r²SCAN shifted to the HSE06 gap gives BiNbO4 [I41/a] a refractive index at long wavelengths of 2.35, an electronic permittivity of 5.53, a refractive index at 589 nm of 2.44, a birefringence at long wavelengths of 0.106, a birefringence at 589 nm of 0.130 and a Abbe number of 22.

r²SCAN gives BiCa$_{2}$O$_{4}$ [Fd-3m] a nearest neighbours (Bi–O) of 2.14 Å and a nearest neighbours (Ca–O) of 2.35 Å.

r²SCAN gives BiMgRh$_{2}$ [I4/mmm] a field gradient Vzz (Mg) of -0.97 ×10²¹ V/m², a field gradient's asymmetry (Mg) of 0.00, a quadrupole coupling size (Mg) of 4.67 MHz, a highest NQR line (Mg) of 1.40 MHz, a field gradient Vzz (Rh) of 2.75 ×10²¹ V/m² and a field gradient's asymmetry (Rh) of 0.00.

r²SCAN gives ZnGa9Al2 [P4/mmm] a resistivity times mean free path along worst axis of 6.49 ×10⁻¹⁶ Ω m².

r²SCAN+rVV10 predicts that C$_{26}$H$_{42}$N$_{4}$ [P-1] has a bulk modulus of 12 GPa.

r²SCAN predicts that AgPd$_{4}$Sc [C2/m] has an absorption of a small sphere in water (400 to 700 nm) of 14 μm²/μm³ and an absorption of a small sphere in water (700 to 1350 nm) of 5.3 μm²/μm³.

r²SCAN predicts that Gd$_{3}$O$_{7}$V [C222$_{1}$] has a hole mass (along a) of 1.3 m_e, a hole mass (along b) of 3.0 m_e and a hole mass (along c) of 3.7 m_e.

r²SCAN gives CaLaNi$_{2}$Si$_{4}$ [Amm2] an elastic constant (C11) of 211 GPa, an elastic constant (C12) of 47.3 GPa, an elastic constant (C13) of 84.5 GPa, an elastic constant (C22) of 168 GPa, an elastic constant (C23) of 73.5 GPa and an elastic constant (C33) of 183 GPa.

r²SCAN gives BGa$_{6}$Ta$_{10}$ [P-31m] an electrons per atom (filled shells, B 2p) of 2.6 and a band centre from the Fermi level (filled shells, B 2p) of -3.06 eV.

r²SCAN predicts that GeNi$_{4}$Zn$_{3}$ [I4/mmm] has an elastic constant (C11) of 252 GPa, an elastic constant (C12) of 93.9 GPa, an elastic constant (C13) of 167 GPa, an elastic constant (C33) of 179 GPa, an elastic constant (C44) of 107 GPa and an elastic constant (C66) of 38.8 GPa.

r²SCAN predicts that NaO$_{2}$Pr [I4$_{1}$/amd] has a bulk over shear modulus of 2.12, a longitudinal sound speed of 5.36 km/s, a transverse sound speed of 2.89 km/s, a mean sound speed of 3.22 km/s, a Debye temperature of 381 K and a minimum lattice thermal conductivity of 0.98 W/(m K).

r²SCAN gives AlC$_{2}$O$_{6}$Tl [R-3] an electron effective mass of 0.99 electron masses.

r²SCAN+rVV10 predicts that MgGa2Cl6 [C2/c] has a field gradient Vzz (Mg) of -1.74 ×10²¹ V/m², a field gradient's asymmetry (Mg) of 0.61, a quadrupole coupling size (Mg) of 8.37 MHz, a highest NQR line (Mg) of 2.36 MHz, a field gradient Vzz (Ga) of -11.0 ×10²¹ V/m² and a field gradient's asymmetry (Ga) of 0.59.

r²SCAN predicts that ScNi2Si [P63/mmc] has a states at the Fermi level per eV per atom of its element (Sc 3d) of 0.60, a states at the Fermi level per eV per atom of its element (Ni 3d) of 0.30 and a states at the Fermi level per eV per atom of its element (Si 3p) of 0.38.

r²SCAN predicts that GaMgPt [P6$_{3}$/mmc] has a width of hyperbolic range of 0.00 eV and a mean interband ε2 from 800 to 2500 nm of 37.

r²SCAN predicts that Al$_{4}$GaV$_{4}$ [I4/mmm] has a permittivity at 633 nm (ε1) of 16 and a permittivity at 633 nm (ε2) of 24.